DFT results

free-standing (010) slab of polar orthorhombic (Pca21) Hf0.5Zr0.5O2 with 2 cation layers, polar along c, Hf and Zr ordered in alternate layers, after adsorption of 2 H2O on each face of the 27 Å² cell
functional: one-shot HSE06 on r2SCAN+rVV10 orbitals and geometries
remark: not checked against measurements
energy relative to the bulk monoclinic (P21/c) phase and free H2O at 0 K: 48.4 meV per cation
energy of the crystal that it was cut from relative to the bulk monoclinic (P21/c) phase: 66.1 meV per cation